First-principles data

Crystal, Space group, System, Theory, Remark, Result
"H-adsorbed Rh(100) (θ = 27.9 H/nm², initially adsorbate-free surface)", -, simulation cell with a 1.15 nm² cross-section parallel to the surface, r2SCAN+rVV10, from a provisional projection; its electronic state is in doubt; r2SCAN+rVV10's magnetism here may be an artefact, "initial-state average ICOHP of the back bonds to Rh left unbroken, for surface Rh that gains 4 added H neighbors -1.33 eV; ⟨ICOHP⟩ of intact Rh–Rh backbonds, after modification, surface Rh with 4 added H -1.05 eV"
Si–N bond cleavage by H3PO4 together with H3O⁺ in the silicon nitride cluster model Si(NH2)(OH)2-NHSiH3 in aqueous solution, -, "with 3 extra water molecules treated explicitly, 1 mol L⁻¹ preassembled etchant, via an associative pathway", ωB97M-V/C-PCM//B3LYP-D4, "this method missed its lab check; the change with temperature is unreliable; probably overstates the barrier, as another protonated group would leave first; ωB97M-V's Si-N barriers are far below those from measured etch rates", log10 of the per-bond transition state theory rate in s⁻¹ at 80 °C with 1 M preformed etchant complex 9.9; log10 of the per-bond transition state theory rate in s⁻¹ at 160 °C with 1 M preformed etchant complex 10.4
a-InZnO (In:Zn = 2:1), -, "O atom (bonded to 4 In; 3.43 Å from the defect) at interstitial H (charge +1; as a hydroxyl; nearest metals Zn at 2.3 Å, In at 2.6 Å, In at 2.7 Å, In at 2.8 Å and In at 3.0 Å)", DFT-r2SCAN, "such values missed their lab check; a learned potential made the glass; the sign means little, as η is near 1", ¹⁷O NMR quadrupolar coupling parameter C_Q 1.04 MHz; electric field gradient asymmetry parameter 0.99
bulkward diffusion of Cl at C54-phase TiSi2(131) (Si/Ti termination), -, "axes a < b < c, 1.4 Cl atoms/nm², from its most stable site on the surface to that 2.15 to 4.3 Å deep", rev-vdW-DF2, "not checked against measurements; rough, as the saddle is mainly a motion of other atoms; the saddle leads to a state with a displaced host atom", zero-point energy (ZPE) contribution to the activation barrier 0.01 eV; rate prefactor ν at 300 °C 3.9e+11 s⁻¹
monoclinic ZrO2(-111) after fluorination to a coverage of 18.0 F/nm², -, "recoil ejection of F from the surface, θ = 25° from the outward normal, φ random over open azimuths, highest atom F bound to the surface by 1 F-Zr bond, 1.33 nm² cell, T = 0 K", RPBE on r2SCAN geometries, not checked against measurements, unrelaxed removal energy of neutral F (all atoms fixed) 6.31 eV
"acetic acid adsorbed on fluorinated MgO(111), with 13.1 bridging F per nm²", -, "intact molecule, surface coverage 1.09 nm^-2", RPBE-D3//r2SCAN+rVV10, not checked against measurements, binding energy to the surface (negative if bound) -0.29 eV
h-boron nitride, P63/mmc, "Si(B)–Mg(B) pair, at the measured lattice, charge 0, atom: Si with 4 N at 1.61 to 2.00 Å, part of the defect", r2SCAN ΔSCF, such values missed their lab check; the frozen core may make Si's shifts 10 to 20% too large, Si 2p core-level shift with respect to Si_B in the +1 charge state -1.49 eV; initial-state Si 2p binding-energy shift with respect to the Si_B defect with charge +1 -1.46 eV; final-state contribution to the Si 2p core-level shift relative to Si on the B site in charge state +1 -0.03 eV
HCOOH adsorbed at the bare (0001) face of β-Si3N4, -, "intact molecule, surface coverage 0.67 nm^-2", ωB97M-V//r2SCAN+rVV10, "not checked against measurements; the surface is metastable, as it has a lower form; at best metastable, as a reacted form is lower in r2SCAN+rVV10", binding energy to the surface (negative if bound) -2.85 eV